orthorhombic Sr<sub>2</sub>Au<sub>5</sub>Al<sub>5</sub> intermetallic (Amm2)
functional: r2SCAN
average volume per atom: 20.6 Å³ per atom

cubic La<sub>3</sub>Pt<sub>6</sub>Zn<sub>2</sub> intermetallic (Im-3m)
functional: r2SCAN
average volume per atom: 20.7 Å³ per atom